| formula | space group | system | functional | ω_p,intra [eV] |
|---|---|---|---|---|
| Cs-Au compound CsAu3 | P-62m | - | r2SCAN, from the optical spectrum | 6.05 |
| TlHf2N3 | R-3m | - | r2SCAN+rVV10, from the optical spectrum | 3.14 |
| barium indium phosphide (BaIn2P) | P4/nmm | wavelength: 633, thickness: 10 | r2SCAN, from the optical spectrum | 3.79 |
| Zr4P3Te | P-6m2 | wavelength: 633, thickness: 10 | PBEsol, from the optical spectrum | 3.79 |
| Sn2Sb3Te2 | R-3m | - | r2SCAN, from the optical spectrum | 5.88 |
| SrGa2 | P6/mmm | - | r2SCAN, from the optical spectrum | 3.90 |
| Ca3Hg2 | P4/mbm | - | r2SCAN, from the optical spectrum | 4.10 |
| gallium niobium sulfide (Ga2NbS2) | R3m | wavelength: 633, thickness: 10 | r2SCAN, from the optical spectrum | 4.88 |